| compound | case | method | nearest-neighbour Nb–Se distance, charge state +3 [Å] | Nb dopant offset from the lattice site at q = +3 [Å] | nearest-neighbour Nb–Se distance, charge state +2 [Å] | Nb dopant offset from the lattice site at q = +2 [Å] | nearest-neighbour Nb–Se distance, charge state +1 [Å] | Nb dopant offset from the lattice site at q = +1 [Å] |
|---|---|---|---|---|---|---|---|---|
| clausthalite (PbSe) | Nb<sub>Pb</sub> | HSE06 | 2.58 | 0.01 | 2.59 | 0.01 | 2.67 | 0.05 |